Simulation summary

Compound, Symmetry, Case, Method, Electronic density of states near the Fermi level (within about 0.4 eV) [states/eV per atom]
NbGe2, P6422, "neutral Nb-on-Ge antisite, 27-atom cell", HSE06, 0.301